Simulation summary

## gas-phase protolysis IrCp(CO)2 + HCOOH → Ir(HCOO)(CO)2 + CpH
transition-state theory with Eckart tunneling on ωB97M-V//ωB97X-D3(BJ) results
remark: this method missed its lab check on rates; part of the path wasn't followed, so the barrier may be higher
decadic logarithm of the fraction of reactive collisions in the infinite-pressure limit at 100 °C: -19.1
decadic logarithm of the fraction of reactive collisions in the infinite-pressure limit at 200 °C: -16.4
decadic logarithm of the fraction of reactive collisions in the infinite-pressure limit at 300 °C: -14.6
decadic logarithm of the fraction of reactive collisions in the infinite-pressure limit at 400 °C: -13.2

## reaction ZnCl2(g) + Si2H6(g) → Zn(SiH3)Cl(g) + SiH3Cl(g)
transition-state theory with Eckart tunneling on ωB97M-V//ωB97X-D3(BJ) results
remark: not checked against measurements
decadic logarithm of the fraction of reactive collisions in the infinite-pressure limit at 100 °C: -20.5
decadic logarithm of the fraction of reactive collisions in the infinite-pressure limit at 200 °C: -16.9
decadic logarithm of the fraction of reactive collisions in the infinite-pressure limit at 300 °C: -14.6
decadic logarithm of the fraction of reactive collisions in the infinite-pressure limit at 400 °C: -13.0

## clean Ru(10-10) surface, reaction BuSH → SBu* + H* (by S-H scission; BuSH = butanethiol), 0.92 nm² cell, gas at 10 Pa
transition-state theory on optB88-vdW//r2SCAN+rVV10 results
remark: r2SCAN+rVV10 missed its lab check on sticking probabilities; an upper limit; its electronic state is in doubt; no saddle was found; r2SCAN+rVV10's magnetism here may be an artefact
log10 of the reactive sticking coefficient at 250 °C: 0.0

## clean TiN(100) surface, reaction RuO4 → RuO3* + O* at a full inhibitor layer of acetylacetone (enol) (bound by Hacac → C5H7O2* + ½ H2; 3.4 per nm²), less one molecule per cell,, 1.78 nm² cell, gas at 10 Pa
transition-state theory on r2SCAN+rVV10 results
remark: not checked against measurements; from a constrained structure, not a true saddle; its electronic state is in doubt; other bonds change too; with estimated vibrations
log10 of the reactive sticking coefficient at 250 °C: 0.0